[PET-OMAD-S (machine-learned potential)] C6Nb5Ta (P-6m2): elastic constant C44 = 71.82 GPa, Poisson's ratio (Hill average) = 0.310, longitudinal speed of sound in a polycrystal = 6.877 km/s, transverse speed of sound in a polycrystal = 3.610 km/s, elastic Debye temperature = 535.2 K
[r2SCAN0] Na3O4V (I-42m), (001) in-plane biaxial strain of +0.8%: calculated smallest direct gap = 6.757 eV
[Stillinger-Weber (force field)] Hg2SSe (P63mc): bulk modulus = 59 GPa
[GGA-PBEsol] CoMn2Ni (P2/m): density of states within about 0.2 eV of the Fermi level = 1.613 states/eV per atom, mean Fermi velocity = 2.531 10⁵ m/s